Calculated properties

compound  system  method  remark  result
a-In-Ga-O (cation ratio In:Ga = 2:1)  In atom (bonded to 5 O; to 6 O without the defect; 2.60 Å from the defect) at interstitial H (charge -1; as H on metal; nearest metals Ga at 1.6 Å, In at 2.1 Å, In at 2.6 Å, In at 3.2 Å and In at 3.5 Å)  r²SCAN  such values missed their lab check, which had only other elements; a learned potential made the glass; usually not the lowest form at this charge; the sign means little, as η is near 1  C_Q (e²qQ/h) of ¹¹⁵In -315 MHz; η (EFG) 0.97
non-crystalline In–Ga–Zn oxide with [In]:[Ga]:[Zn] = 4:1:1  In atom (bonded to 4 O and 1 H; to 5 O without the defect; 2.14 Å from the defect) at an O vacancy holding two H (charge +2; as one H on metal and a hydroxyl; the missing O was bonded to 3 In; nearest metals In at 2.1 Å, In at 2.1 Å, In at 2.2 Å, In at 3.0 Å and In at 3.5 Å)  LAK on r2SCAN geometries  such values missed their lab check, which had only other elements; a learned potential made the glass; the structure isn't a minimum in HSE06  C_Q (e²qQ/h) of ¹¹⁵In 400 MHz
non-crystalline In–Ga–Zn oxide with [In]:[Ga]:[Zn] = 2:1:3  In atom (bonded to 6 O at 2.11 to 2.24 Å), undefected host, quenched structure no. 4  r²SCAN  such values missed their lab check, which had only other elements; a learned potential made the glass  C_Q (e²qQ/h) of ¹¹⁵In -147 MHz; η (EFG) 0.59
non-crystalline In–Ga–Zn oxide with [In]:[Ga]:[Zn] = 3:1:1  In atom (bonded to 6 O; 3.97 Å from the defect) at an O vacancy (charge +2; the missing O was bonded to 4 In; nearest metals In at 2.2 Å, In at 2.4 Å, In at 2.5 Å, In at 2.8 Å and Zn at 3.3 Å)  HSE06 on r2SCAN geometries  such values missed their lab check, which had only other elements; a learned potential made the glass; includes a lasting rearrangement of the glass  C_Q (e²qQ/h) of ¹¹⁵In 103 MHz